Task: estimate the PET-MAD-S 1.6 (machine-learned potential) result for RuOs$_2$Pd$_4$ (space group C2/m).
Answer: atomic volume 14.4 Å³/atom

Q: What does r2SCAN give for ScPtIn$_2$ (space group I4/mmm)?
A: The atomic volume is 20.4 Å³/atom.